Calculated properties

## Fe3F8·2H2O (P-1)
r2SCAN+U results
electrons per atom (filled shells, Fe 3d): 5.7
band centre from the valence band top (filled shells, Fe 3d): -6.45 eV
electrons per atom (filled shells, O 2p): 5.1
band centre from the valence band top (filled shells, O 2p): -5.63 eV
electrons per atom (filled shells, H 1s): 0.3
band centre from the valence band top (filled shells, H 1s): -8.72 eV

## calcium phosphide Ca8P5 (No. 38)
r2SCAN+rVV10 results
electrons per atom (filled shells, P 3p): 4.9
band centre from the Fermi level (filled shells, P 3p): -2.59 eV

## Mn2FeRh9 intermetallic (No. 123)
r2SCAN results
electrons per atom (filled shells, Mn 3d): 5.5
band centre from the Fermi level (filled shells, Mn 3d): -2.85 eV
electrons per atom (filled shells, Fe 3d): 6.4
band centre from the Fermi level (filled shells, Fe 3d): -3.60 eV
electrons per atom (filled shells, Rh 4d): 8.3
band centre from the Fermi level (filled shells, Rh 4d): -2.84 eV

## In3Ga2Sn4 intermetallic (No. 15)
r2SCAN results
electrons per atom (filled shells, Ga 4p): 2.0
band centre from the Fermi level (filled shells, Ga 4p): -3.65 eV
electrons per atom (filled shells, Sn 5s): 1.4
band centre from the Fermi level (filled shells, Sn 5s): -6.90 eV
electrons per atom (filled shells, Sn 5p): 2.4
band centre from the Fermi level (filled shells, Sn 5p): -3.02 eV

## Mg2GaVN4 (Pmn21)
r2SCAN results
electrons per atom (filled shells, Ga 4s): 0.8
band centre from the valence band top (filled shells, Ga 4s): -8.14 eV
electrons per atom (filled shells, Ga 4p): 0.9
band centre from the valence band top (filled shells, Ga 4p): -3.24 eV
electrons per atom (filled shells, V 3d): 3.1
band centre from the valence band top (filled shells, V 3d): -2.70 eV

## silver copper selenide AgCu3Se2 (No. 12)
r2SCAN results
electrons per atom (filled shells, Ag 4d): 9.9
band centre from the Fermi level (filled shells, Ag 4d): -4.46 eV
electrons per atom (filled shells, Cu 3d): 9.8
band centre from the Fermi level (filled shells, Cu 3d): -2.92 eV
electrons per atom (filled shells, Se 4p): 4.8
band centre from the Fermi level (filled shells, Se 4p): -4.03 eV

## Nb6RhPt (Pm-3)
r2SCAN results
electrons per atom (filled shells, Nb 4d): 4.2
band centre from the Fermi level (filled shells, Nb 4d): -2.34 eV
electrons per atom (filled shells, Rh 4d): 8.1
band centre from the Fermi level (filled shells, Rh 4d): -3.29 eV
electrons per atom (filled shells, Pt 5d): 8.7
band centre from the Fermi level (filled shells, Pt 5d): -4.48 eV

## sodium thallium bismuth selenide Na2TlBiSe4 (No. 10)
r2SCAN+rVV10 results
electrons per atom (filled shells, Se 4p): 4.7
band centre from the valence band top (filled shells, Se 4p): -1.81 eV